| compound | space group | method | electron effective mass [m0] |
|---|---|---|---|
| AgHF2 | P63/mmc | mBJ | 0.75 |
| Ca₃O₆Se | R3̄ | DFT (PBEsol) | 0.67 |